Computed values

| compound | symmetry | system | method | result |
|---|---|---|---|---|
| ordered Ge<sub>0.75</sub>Sn<sub>0.25</sub> | P-3m1, no. 164 | - | TPSS | volume 27 Å³ per atom |
| ordered Ba<sub>0.8</sub>Sr<sub>0.2</sub>Te | I4/mmm, no. 139 | - | hybrid DFT (HSE06) | calculated smallest direct gap 2.363 eV |
| ordered Sn<sub>0.25</sub>Si<sub>0.75</sub> | P-3m1, no. 164 | 1.5 GPa | DFT (r2SCAN) | volume 23 Å³ per atom |
| Y<sub>2</sub>Ga<sub>3</sub>N<sub>5</sub> | Imm2, no. 44 | - | DFT (r2SCAN) | transverse speed of sound in a polycrystal 3.596 km/s; elastic Debye temperature 509.8 K |
| Sn<sub>2</sub>ZrSe<sub>6</sub> | R-3, no. 148 | - | DFT (LDA) | volume 25 Å³ per atom |
| Zr<sub>3</sub>PbO<sub>8</sub> | P-43m, no. 215 | - | PBE0 | calculated band gap 4.7 eV |
| BaSrPCl | R3m | - | DFT (r2SCAN) | lattice constant a 4.539 Å; lattice constant c 22.04 Å; density 3.691 g/cm³; mean distance to the nearest neighbour 3.116 Å |
| Sr<sub>3</sub>La<sub>2</sub>O<sub>5</sub>Te | P4/mmm, no. 123 | - | M11-L | electron effective mass 0.48 electron masses |
| Rb<sub>4</sub>HgP<sub>2</sub> | R-3m, no. 166 | - | MACE-MPA-0 (machine-learned potential) | elastic constant C44 4.55 GPa; Poisson's ratio (Hill average) 0.304; longitudinal speed of sound in a polycrystal 2.530 km/s; transverse speed of sound in a polycrystal 1.342 km/s; elastic Debye temperature 129.6 K |
| ordered InP<sub>0.25</sub>Sb<sub>0.75</sub> | R3m, no. 160 | -1.5% biaxial strain parallel to (0001) | PET-OMAD-S (machine-learned potential) | lowest optical phonon at the zone centre (negative if imaginary) 27.43 cm⁻¹ |
| HfTaIn<sub>4</sub> | P4/mmm, no. 123 | +1% biaxial strain parallel to (001) | MACE-MPA-0 (machine-learned potential) | energy relative to the unstrained cell 2.070 meV/atom; mean in-plane stress, positive in tension 1.443 GPa |
| Cr<sub>7</sub>Ir | I4/mmm, no. 139 | - | PET-OMat-S (machine-learned potential) | shear modulus (Hill average) 103.0 GPa; Young's modulus (Hill average) 265.1 GPa; elastic constant C11 332.3 GPa; elastic constant C12 140.7 GPa; elastic constant C13 146.5 GPa; elastic constant C33 337.3 GPa |